First-principles data

Crystal, Symmetry, Case, Theory, Change in total magnetic moment of the cell on adding one He atom [μ_B]
Mg-Rh compound Mg₅Rh₃, I4/mmm, He interstitial, r2SCAN, 0.00